According to ωB97X-D3(BJ), the insertion channel of the gas-phase SiH$_2$ + TiBr$_4$ reaction leading to Ti(SiH$_2$Br)Br$_3$ has a R_Ti–Br (reacting bond in reactant 1) of 2.30 angstrom, a Mayer bond order in reactant 1 of the Ti–Br bond involved in the reaction of 1.24 and a Hirshfeld charge of Ti in the first reactant of 0.30 e.